Calculations on the recoil ejection of F from the surface of initially bare amorphous InGaZnO4, then modified (added HF: 1.7 per nm²) (kick along the outward normal to the F atom, which has 1 F-Ga bond to the surface and lies 0.36 Å below the highest atom, 1.16 nm² cell at 0 K, one trajectory after a recoil of 6.48 eV) with r2SCAN molecular dynamics (remark: a learned potential made the glass) yield a kinetic energy of F along the surface normal at t = 6.85 fs of 5.34 eV, a kinetic energy of F along the surface normal at t = 14.69 fs of 3.77 eV, a kinetic energy of F along the surface normal at t = 23.61 fs of 2.60 eV, a kinetic energy of F along the surface normal at t = 34.11 fs of 1.86 eV, a kinetic energy of F along the surface normal at t = 46.11 fs of 1.44 eV and a kinetic energy of F along the surface normal at t = 59.61 fs of 1.18 eV.